PBE0@PBE predicts that SnSiC₂ (space group P3m1, no. 156) has a calculated VBM–CBM gap of 2.55 eV.